V_N–H complex near the Si3N4/polar GaN interface, 5.1 Å into the amorphous Si3N4 from interface 1, the Ga face, (0001), of GaN against Si3N4; HISS (remark: one site in one model; shallow levels aren't counted; the passivant doesn't stay bonded at the defect; includes a wider rearrangement of the stack; its rebonding leaves an atom further out short of a bond; its depth differs with its charge); equilibrium charge state with EF = E_VBM of GaN 2 e; favored charge state under n-type-limit conditions, EF = EC of GaN 0.00 e
Si on Ga's site with added H near the interface of SiO2 on the polar faces of GaN, 3.3 Å into the GaN from interface 1, the Ga face, (0001), of GaN against SiO2; r2SCAN meta-GGA (remark: one site in one model; shallow levels aren't counted; its depth differs with its charge); equilibrium charge state with EF = E_VBM of GaN 2 e; favored charge state under n-type-limit conditions, EF = EC of GaN 0.00 e